Calculated properties

We ran DFT-LDA on RbLiWO<sub>4</sub> (I-4) and found that its elastic constant C<sub>33</sub> is 60.52 GPa, its elastic constant C<sub>44</sub> is 3.88 GPa, its Poisson's ratio (Voigt–Reuss–Hill average) is 0.341, its longitudinal acoustic velocity (polycrystalline average) is 3.169 km s⁻¹, its polycrystalline transverse sound velocity is 1.557 km s⁻¹ and its Debye characteristic temperature from elastic data is 204.1 K.
When TaRu<sub>5</sub>Si<sub>4</sub> (P4/mmm) is calculated with GAM, the elastic constant C<sub>33</sub> is 456.3 GPa, the elastic constant C<sub>44</sub> is 143.0 GPa, the Poisson's ratio (Voigt–Reuss–Hill average) is 0.286, the longitudinal acoustic velocity (polycrystalline average) is 6.817 km s⁻¹, the polycrystalline transverse sound velocity is 3.729 km s⁻¹ and the Debye characteristic temperature from elastic data is 529.5 K.
When LaAl<sub>3</sub>C<sub>3</sub> (P6<sub>3</sub>/mmc) is calculated with DFT (PBEsol), the elastic constant C<sub>33</sub> is 320.6 GPa, the elastic constant C<sub>44</sub> is 127.5 GPa, the Poisson's ratio (Voigt–Reuss–Hill average) is 0.185, the longitudinal acoustic velocity (polycrystalline average) is 8.196 km s⁻¹, the polycrystalline transverse sound velocity is 5.096 km s⁻¹ and the Debye characteristic temperature from elastic data is 705.8 K.
When kesterite-type Li<sub>2</sub>CuPS<sub>4</sub> is calculated with HSEsol, the elastic constant C<sub>33</sub> is 63.82 GPa, the elastic constant C<sub>44</sub> is 32.28 GPa, the maximum zone-centre phonon frequency ω<sub>max</sub> of the modelled cell is 546.8 cm⁻¹, the Poisson's ratio (Voigt–Reuss–Hill average) is 0.314, the longitudinal acoustic velocity (polycrystalline average) is 5.334 km s⁻¹ and the polycrystalline transverse sound velocity is 2.779 km s⁻¹.
We ran DFT (PBEsol) on Ti<sub>4</sub>InSnC<sub>2</sub> (P-6m2) and found that its elastic constant C<sub>33</sub> is 271.0 GPa, its elastic constant C<sub>44</sub> is 100.7 GPa, its Poisson's ratio (Voigt–Reuss–Hill average) is 0.207, its longitudinal acoustic velocity (polycrystalline average) is 6.664 km s⁻¹, its polycrystalline transverse sound velocity is 4.052 km s⁻¹ and its Debye characteristic temperature from elastic data is 545.2 K.
When tetragonal SiS2 (I-42d) is calculated with r2SCAN meta-GGA, the elastic constant C<sub>33</sub> is 55.86 GPa, the elastic constant C<sub>44</sub> is 36.89 GPa, the Poisson's ratio (Voigt–Reuss–Hill average) is 0.207, the longitudinal acoustic velocity (polycrystalline average) is 5.115 km s⁻¹, the polycrystalline transverse sound velocity is 3.109 km s⁻¹ and the Debye characteristic temperature from elastic data is 363.5 K.
We ran DFT (PBEsol) on Rb<sub>3</sub>AuSeS (R3c) and found that its elastic constant C<sub>33</sub> is 32.35 GPa, its elastic constant C<sub>44</sub> is 6.94 GPa, its Poisson's ratio (Voigt–Reuss–Hill average) is 0.326, its longitudinal acoustic velocity (polycrystalline average) is 2.541 km s⁻¹, its polycrystalline transverse sound velocity is 1.291 km s⁻¹ and its Debye characteristic temperature from elastic data is 130.0 K.
When In<sub>2</sub>Al<sub>2</sub>NSb<sub>3</sub> (P-4m2) is calculated with HSE06 hybrid DFT, the elastic constant C<sub>33</sub> is 86.35 GPa, the elastic constant C<sub>44</sub> is 35.28 GPa, the Poisson's ratio (Voigt–Reuss–Hill average) is 0.292, the H<sub>V</sub> (empirical estimate) is 4.590 GPa, the longitudinal acoustic velocity (polycrystalline average) is 4.456 km s⁻¹ and the polycrystalline transverse sound velocity is 2.413 km s⁻¹.
When Cs<sub>2</sub>TaSI<sub>5</sub> (I4mm) is calculated with DFT (PBEsol), the elastic constant C<sub>33</sub> is 15.15 GPa, the elastic constant C<sub>44</sub> is 6.93 GPa, the Poisson's ratio (Voigt–Reuss–Hill average) is 0.270, the longitudinal acoustic velocity (polycrystalline average) is 1.892 km s⁻¹, the polycrystalline transverse sound velocity is 1.062 km s⁻¹ and the Debye characteristic temperature from elastic data is 103.1 K.
We ran rVV10 on WHfS3Se (P3m1) and found that its elastic constant C<sub>33</sub> is 51.36 GPa, its elastic constant C<sub>44</sub> is 14.97 GPa and its Poisson's ratio (Voigt–Reuss–Hill average) is 0.217.
When TiWNbC<sub>3</sub> (P3m1) is calculated with HISS, the elastic constant C<sub>33</sub> is 636.3 GPa, the elastic constant C<sub>44</sub> is 264.7 GPa, the Poisson's ratio (Voigt–Reuss–Hill average) is 0.218, the longitudinal acoustic velocity (polycrystalline average) is 8.376 km s⁻¹, the polycrystalline transverse sound velocity is 5.031 km s⁻¹ and the Debye characteristic temperature from elastic data is 762.0 K.
When Ti<sub>6</sub>Ga<sub>2</sub>N (I4/mmm) is calculated with DFT (PBEsol), the elastic constant C<sub>33</sub> is 162.2 GPa, the elastic constant C<sub>44</sub> is 85.27 GPa, the Poisson's ratio (Voigt–Reuss–Hill average) is 0.357, the longitudinal acoustic velocity (polycrystalline average) is 6.142 km s⁻¹, the polycrystalline transverse sound velocity is 2.898 km s⁻¹ and the Debye characteristic temperature from elastic data is 398.6 K.
We ran DFT (PBEsol) on Ti2TaAlC2 (P3m1) and found that its elastic constant C<sub>33</sub> is 315.0 GPa, its elastic constant C<sub>44</sub> is 146.8 GPa, its Poisson's ratio (Voigt–Reuss–Hill average) is 0.203, its longitudinal acoustic velocity (polycrystalline average) is 7.157 km s⁻¹, its polycrystalline transverse sound velocity is 4.371 km s⁻¹ and its Debye characteristic temperature from elastic data is 616.7 K.
We ran HSE06 hybrid DFT on MoGe<sub>2</sub>C<sub>3</sub> (P3m1) and found that its elastic constant C<sub>33</sub> is 445.5 GPa, its elastic constant C<sub>44</sub> is 97.72 GPa, its Poisson's ratio (Voigt–Reuss–Hill average) is 0.255, its longitudinal acoustic velocity (polycrystalline average) is 7.644 km s⁻¹, its polycrystalline transverse sound velocity is 4.382 km s⁻¹ and its Debye characteristic temperature from elastic data is 630.1 K.
We ran DFT (PBEsol) on gamma-SrRh<sub>2</sub>As<sub>2</sub> and found that its elastic constant C<sub>33</sub> is 89.71 GPa, its elastic constant C<sub>44</sub> is 24.83 GPa, its Poisson's ratio (Voigt–Reuss–Hill average) is 0.324, its longitudinal acoustic velocity (polycrystalline average) is 4.168 km s⁻¹, its polycrystalline transverse sound velocity is 2.128 km s⁻¹ and its Debye characteristic temperature from elastic data is 264.5 K.
We ran DFT (PBEsol) on PbGe2 (P-3m1) and found that its elastic constant C<sub>33</sub> is 83.45 GPa, its elastic constant C<sub>44</sub> is 20.59 GPa, its Poisson's ratio (Voigt–Reuss–Hill average) is 0.291, its longitudinal acoustic velocity (polycrystalline average) is 3.369 km s⁻¹, its polycrystalline transverse sound velocity is 1.830 km s⁻¹ and its Debye characteristic temperature from elastic data is 198.8 K.
When CsLiS (P-6m2) is calculated with PBEsol+D3(BJ), the elastic constant C<sub>33</sub> is 60.11 GPa, the elastic constant C<sub>44</sub> is 17.57 GPa, the Poisson's ratio (Voigt–Reuss–Hill average) is 0.245, the longitudinal acoustic velocity (polycrystalline average) is 3.825 km s⁻¹, the polycrystalline transverse sound velocity is 2.222 km s⁻¹ and the Debye characteristic temperature from elastic data is 250.3 K.
When SrScAs (P4/nmm) is calculated with DFT (PBEsol), the elastic constant C<sub>33</sub> is 17.74 GPa, the elastic constant C<sub>44</sub> is 18.87 GPa, the ħω_p (directional average) is 1.964 eV, the in-plane Drude plasma frequency is 1.593 eV, the unscreened plasma frequency along c is 2.548 eV and the (ρλ)_avg over directions is 36.64 10⁻¹⁶ Ω m².
When MgRuAs (P-62m) is calculated with DFT (PBEsol), the elastic constant C<sub>33</sub> is 167.5 GPa, the elastic constant C<sub>44</sub> is 59.66 GPa, the Poisson's ratio (Voigt–Reuss–Hill average) is 0.321, the longitudinal acoustic velocity (polycrystalline average) is 5.570 km s⁻¹, the polycrystalline transverse sound velocity is 2.859 km s⁻¹ and the Debye characteristic temperature from elastic data is 383.3 K.
We ran DFT (PBEsol) on ZrTi<sub>2</sub>CuIn<sub>2</sub> (I4/mmm) and found that its elastic constant C<sub>33</sub> is 165.4 GPa, its elastic constant C<sub>44</sub> is 65.97 GPa, its Poisson's ratio (Voigt–Reuss–Hill average) is 0.302, its longitudinal acoustic velocity (polycrystalline average) is 4.971 km s⁻¹, its polycrystalline transverse sound velocity is 2.647 km s⁻¹ and its Debye characteristic temperature from elastic data is 337.0 K.
When ZrIr<sub>2</sub>Li (P4/mmm) is calculated with DFT (PBEsol), the elastic constant C<sub>33</sub> is 232.8 GPa, the elastic constant C<sub>44</sub> is 88.63 GPa, the ħω_p (directional average) is 5.412 eV, the in-plane Drude plasma frequency is 5.919 eV, the unscreened plasma frequency along c is 4.221 eV and the (ρλ)_avg over directions is 10.16 10⁻¹⁶ Ω m².
We ran DFT (PBEsol) on RhNiCu<sub>6</sub> (P4/mmm) and found that its elastic constant C<sub>33</sub> is 222.1 GPa, its elastic constant C<sub>44</sub> is 92.53 GPa and its Poisson's ratio (Voigt–Reuss–Hill average) is 0.371.
When MgZn<sub>6</sub>Se<sub>6</sub>Te (R3m) is calculated with DFT (PBEsol), the elastic constant C<sub>33</sub> is 110.7 GPa, the elastic constant C<sub>44</sub> is 19.01 GPa, the Poisson's ratio (Voigt–Reuss–Hill average) is 0.319, the longitudinal acoustic velocity (polycrystalline average) is 4.228 km s⁻¹, the polycrystalline transverse sound velocity is 2.182 km s⁻¹ and the Debye characteristic temperature from elastic data is 253.4 K.
When Ga<sub>2</sub>TeSe (R3m) is calculated with PBEsol+D3, the elastic constant C<sub>33</sub> is 42.80 GPa, the elastic constant C<sub>44</sub> is 11.93 GPa and the Poisson's ratio (Voigt–Reuss–Hill average) is 0.267.
When SrPt<sub>2</sub>Ga<sub>3</sub> (P6/mmm) is calculated with r2SCAN meta-GGA, the elastic constant C<sub>33</sub> is 219.8 GPa, the elastic constant C<sub>44</sub> is 36.91 GPa, the Poisson's ratio (Voigt–Reuss–Hill average) is 0.345, the longitudinal acoustic velocity (polycrystalline average) is 3.915 km s⁻¹, the polycrystalline transverse sound velocity is 1.904 km s⁻¹ and the Debye characteristic temperature from elastic data is 239.7 K.
When WRu<sub>3</sub>Al<sub>2</sub> (P4/mmm) is calculated with DFT (PBEsol), the elastic constant C<sub>33</sub> is 374.3 GPa, the elastic constant C<sub>44</sub> is 135.8 GPa, the Poisson's ratio (Voigt–Reuss–Hill average) is 0.298, the longitudinal acoustic velocity (polycrystalline average) is 6.048 km s⁻¹, the polycrystalline transverse sound velocity is 3.241 km s⁻¹ and the Debye characteristic temperature from elastic data is 450.7 K.
We ran DFT (PBEsol) on Sr<sub>2</sub>Mg<sub>2</sub>SiGe (P4mm) and found that its elastic constant C<sub>33</sub> is 70.35 GPa, its elastic constant C<sub>44</sub> is 32.22 GPa, its Poisson's ratio (Voigt–Reuss–Hill average) is 0.205, its longitudinal acoustic velocity (polycrystalline average) is 4.954 km s⁻¹, its polycrystalline transverse sound velocity is 3.017 km s⁻¹ and its Debye characteristic temperature from elastic data is 337.8 K.
We ran DFT (PBEsol) on HfMoN<sub>2</sub> (P-6) and found that its elastic constant C<sub>33</sub> is 608.1 GPa, its elastic constant C<sub>44</sub> is 163.6 GPa, its Poisson's ratio (Voigt–Reuss–Hill average) is 0.267, its longitudinal acoustic velocity (polycrystalline average) is 6.730 km s⁻¹, its polycrystalline transverse sound velocity is 3.796 km s⁻¹ and its Debye characteristic temperature from elastic data is 559.7 K.
When InGaS<sub>2</sub> (I4/mcm) is calculated with DFT (PBEsol), the elastic constant C<sub>33</sub> is 110.6 GPa, the elastic constant C<sub>44</sub> is 23.74 GPa, the Poisson's ratio (Voigt–Reuss–Hill average) is 0.232, the longitudinal acoustic velocity (polycrystalline average) is 3.963 km s⁻¹, the polycrystalline transverse sound velocity is 2.343 km s⁻¹ and the Debye characteristic temperature from elastic data is 274.8 K.
We ran DFT (PBEsol) on Ni3Ga2Zn (P-3m1) and found that its elastic constant C<sub>33</sub> is 315.8 GPa, its elastic constant C<sub>44</sub> is 41.64 GPa, its ħω_p (directional average) is 6.927 eV, its in-plane Drude plasma frequency is 6.968 eV, its unscreened plasma frequency along c is 6.844 eV and its (ρλ)_avg over directions is 6.978 10⁻¹⁶ Ω m².
We ran DFT (PBEsol) on Ta2Nb5 (R-3m) and found that its elastic constant C<sub>33</sub> is 237.0 GPa, its elastic constant C<sub>44</sub> is 53.89 GPa, its Poisson's ratio (Voigt–Reuss–Hill average) is 0.394, its longitudinal acoustic velocity (polycrystalline average) is 4.697 km s⁻¹, its polycrystalline transverse sound velocity is 1.966 km s⁻¹ and its Debye characteristic temperature from elastic data is 254.7 K.
We ran DFT (PBEsol) on CaAg<sub>2</sub>In (P4/mmm) and found that its elastic constant C<sub>33</sub> is 74.34 GPa, its elastic constant C<sub>44</sub> is 26.68 GPa, its ħω_p (directional average) is 6.997 eV, its in-plane Drude plasma frequency is 6.357 eV, its unscreened plasma frequency along c is 8.126 eV and its (ρλ)_avg over directions is 9.932 10⁻¹⁶ Ω m².